First-principles data

According to DFT-PBEsol, tetragonal In4AlP4Sb (space group I-4m2) has a calculated lowest direct bandgap of 0.283 eV.

According to SevenNet-0 (machine-learned potential), a neutral Pd-on-Al antisite in NbPd5Al (space group P4/mmm) (28-atom cell, from the pure elements) has a ΔEf of 2.9 eV.